r2SCAN+rVV10 run on tetragonal FeGaAl in I4mm (remark: doubtful: the gap is so narrow that the bands may be inverted) finished: effective mass of electrons = 2.09 m_0
DFT-LDA run on cubic ZrMnIrGe in F4̄3m (remark: without LO-TO splitting) finished: highest phonon wavenumber at q = 0 (without LO–TO splitting) = 228 cm⁻¹
DFT (PBEsol) run on pseudobrookite MgTi₂O₅, strained +3.6% in shear between [010] and [100] (remark: doubtful) finished: effective mass of electrons = 1.77 m_0
HSE06 hybrid DFT run on tetragonal RhNi₃Al₄ in P4/mmm finished: density of states N(E) averaged over approximately EF ± 0.2 eV = 0.359 states/eV per atom, Voigt–Reuss–Hill shear modulus = 68.18 GPa, Young's modulus (Voigt–Reuss–Hill average) = 181.7 GPa, single-crystal elastic constant C11 = 210.4 GPa, single-crystal elastic constant C12 = 163.2 GPa, single-crystal elastic constant C13 = 160.8 GPa
DFT (PBEsol) run on Pb3Si4C3 in R3m finished: formation energy from the elements = 0.8 eV atom⁻¹
SCAN+rVV10 run on monoclinic Ru₅NiSi₆ in C2/m finished: density of states N(E) averaged over approximately EF ± 0.4 eV = 0.408 states/eV per atom
optPBE-vdW run on tetragonal FeNi₄PdSb in P4/mmm finished: calculated Eg = 0.0 eV
PBE0-1/3 run on tetragonal Sr₂Ca₂AsBiO in I4mm, (110)-plane biaxial strain: +3% finished: calculated Eg = 2.8 eV
HSE06+D3 run on triclinic C₁₈H₄I₄N₄S₄ in P1̄, at p = 2 GPa finished: V/N = 15 Å^3/atom
rVV10 run on triclinic C₁₂H₁₀Cl₂ZnN₂O₄ in P1̄, +3% [100] uniaxial strain finished: E_strain = 0.699 meV/atom, uniaxial stress (tension positive) = 0.693 GPa
DSH run on triclinic ordered ZnSi₀.₇₅Ge₀.₂₅O₃ in P1̄, at p = 2.5 GPa finished: calculated Eg = 6.6 eV
r2SCAN+rVV10 run on monoclinic GeTe₃ in P2₁/m finished: density of states N(E) averaged over approximately EF ± 0.2 eV = 0.517 states/eV per atom
optB88-vdW run on L10 AuCu, (100)-plane biaxial strain: -3% finished: density of states N(E) averaged over approximately EF ± 0.2 eV = 0.281 states/eV per atom, Fermi-surface average of vF = 11.37 10⁵ m/s, mean in-plane normal stress in the tension-positive convention = -1.270 GPa
MS2 run on InSeBr in P3m1 finished: calculated min. direct gap = 2.174 eV
HSE06+D3 run on C18H10I2N2 in P21/c finished: calculated Eg = 2.9 eV
GFN1-xTB (tight binding) run on rhombohedral ordered AlP₀.₂As₀.₈ in R3̄m finished: V/N = 17 Å^3/atom